First-principles data

At the dielectric-dependent range-separated hybrid r²SCAN level, free-standing 2H-MoSe₂ monolayer with Ga at the Se site shows a most stable charge with Fermi level in mid gap of 0.00 e, a highest stable charge of 1 e and a lowest stable charge of -1 e.
According to dielectric-dependent range-separated hybrid r²SCAN, free-standing 2H-MoS₂ monolayer with an adsorbed Ni atom has a most stable charge with Fermi level in mid gap of 0.00 e, a highest stable charge of 1 e and a lowest stable charge of 0.00 e.
According to dielectric-dependent range-separated hybrid r²SCAN, N on Se's site beside a vacancy of Se across the layer in free-standing monolayer 2H-WSe2 has a most stable charge with Fermi level in mid gap of 0.00 e, a highest stable charge of 1 e and a lowest stable charge of -1 e.
At the r²SCAN+rVV10 level, an extra Cl atom on the surface of free-standing pentagonal monolayer PdS₂ shows a most stable charge with Fermi level in mid gap of 0.00 e.
At the dielectric-dependent range-separated hybrid r²SCAN level, Ta on Zr's site in free-standing monolayer 1T-ZrSe2 (remark: a charge is only barely stable) shows a most stable charge with Fermi level in mid gap of 1 e, a highest stable charge of 1 e and a lowest stable charge of -2 e.
At the rev-vdW-DF2 level, isolated Y adatom on an unsupported hBN monolayer (remark: a further charge may be stable) shows a most stable charge with Fermi level in mid gap of 0.00 e.
According to r²SCAN+rVV10, Mo adsorbed on a freestanding phosphorene monolayer has a most stable charge with Fermi level in mid gap of 0.00 e.
According to dielectric-dependent range-separated hybrid r²SCAN, H on Te's site in free-standing monolayer 2H-MoTe2 has a most stable charge with Fermi level in mid gap of 0.00 e, a highest stable charge of 1 e and a lowest stable charge of -1 e.
At the dielectric-dependent range-separated hybrid r²SCAN level, an adatom of Na on free-standing monolayer 1T-SnS2 shows a most stable charge with Fermi level in mid gap of 1 e, a highest stable charge of 1 e and a lowest stable charge of -1 e.
At the rev-vdW-DF2 level, Mg-for-Sn substitution in a freestanding 1T-phase SnSe₂ monolayer (remark: a further charge may be stable) shows a most stable charge with Fermi level in mid gap of 0.00 e.
According to HSE, N on S's site in free-standing monolayer 2H-WS2 has a most stable charge with Fermi level in mid gap of -1 e, a highest stable charge of 0.00 e and a lowest stable charge of -1 e.
At the r²SCAN+rVV10 level, substitutional Si on the Ga site in freestanding GaSe monolayer shows a most stable charge with Fermi level in mid gap of 1 e.
According to HSE, one Mo adatom on the S-terminated face of free-standing Janus MoSSe monolayer (2H phase) has a most stable charge with Fermi level in mid gap of 1 e, a highest stable charge of 1 e and a lowest stable charge of 0.00 e.
At the r²SCAN+rVV10 level, an adatom of Au on free-standing monolayer GaTe shows a most stable charge with Fermi level in mid gap of 0.00 e.
According to HSE, isolated Ni adatom on an unsupported 1T-HfS₂ monolayer has a most stable charge with Fermi level in mid gap of 1 e, a highest stable charge of 2 e and a lowest stable charge of 0.00 e.
At the r²SCAN+rVV10 level, cobalt-doped penta-PdSe₂ monolayer, cobalt on the palladium site, free-standing shows a most stable charge with Fermi level in mid gap of 0.00 e.
According to dielectric-dependent range-separated hybrid r²SCAN, substitutional Cl on the Se site of freestanding single-layer Janus WSSe (2H phase) (remark: a further charge may be stable) has a most stable charge with Fermi level in mid gap of 1 e, a highest stable charge of 1 e and a lowest stable charge of -1 e.
According to dielectric-dependent range-separated hybrid r²SCAN, free-standing puckered SnSe ML with Bi at one Se site has a most stable charge with Fermi level in mid gap of -1 e, a highest stable charge of 2 e and a lowest stable charge of -1 e.
At the r²SCAN+rVV10 level, isolated Pt adatom on an unsupported 1T-PtSe₂ monolayer shows a most stable charge with Fermi level in mid gap of 0.00 e.
According to rev-vdW-DF2, substitutional Cu on the In site in freestanding InSe monolayer has a most stable charge with Fermi level in mid gap of 0.00 e.
According to rev-vdW-DF2, substitutional Ga on the S site in freestanding GaS monolayer has a most stable charge with Fermi level in mid gap of 0.00 e.
According to HSE, O on an outer site of N in free-standing monolayer WSi2N4 has a most stable charge with Fermi level in mid gap of 1 e, a highest stable charge of 1 e and a lowest stable charge of -1 e.